| crystal | theory | remark | result |
|---|---|---|---|
| glassy Si0.63Ba0.22Al0.15O1.26N0.3 | r2SCAN+rVV10 | a learned potential made the glass | mass density (ρ) 3.380 g/cm^3; Young's modulus (Y) 74.802 GPa; average coordination number of the cations 4.810; bond length (mean) 2.100 Å; formation energy -2.723 eV atom⁻¹ |
| glassy Se45S28Ge17Ag10 | r2SCAN+rVV10 | a learned potential made the glass | mass density (ρ) 4.21 g/cm^3 |